Simulation summary

Sc3InO6 (R3) (temperature: 900, bands: hse06, carriers: electrons, doping: 19) was studied in strained cells' levels (r2SCAN, without spin-orbit coupling), where its deformation potential constant E_1 for electrons equals 4.2 eV.